Calculated properties

[PBEsol] CuIn2PSe2 (I-4m2): GH = 25.21 GPa, VRH-averaged elastic modulus E = 66.87 GPa, elastic stiffness constant C11 = 106.1 GPa, elastic stiffness constant C12 = 34.10 GPa, elastic stiffness constant C13 = 53.39 GPa, elastic stiffness constant C33 = 83.45 GPa